First-principles data

The etch step (*O)3SiF + HF(g) + HF(g) → (*O)2SiF2 + *OH + HF(g) (HF breaking the Si-O back bond, with a second HF as the proton's relay; once the site has reacted with 1 HF) on bare α-quartz SiO2(0001), closed by siloxane bridges (1.44 nm² cell) was studied in HSE06-D3(BJ)//r2SCAN+rVV10 (remark: not checked against measurements), where its total adsorption energy of the two co-adsorbed reactants (negative for exothermic adsorption) equals -0.65 eV, its reaction energy from separated reactants to separated products equals 0.27 eV, its reaction energy E_rxn (separated reactants to separated products, best of the sites sampled) equals -0.30 eV and its adsorbed product complex energy with respect to the isolated reactants equals -0.03 eV.